Simulation summary

Crystal, Space group, Functional, Result
VMoO5, P1, r²SCAN+U+rVV10, electron effective mass 4.20 m0
PaTe3, P2_1/m, HSE06 hybrid DFT, theoretical bandgap energy 0.00 eV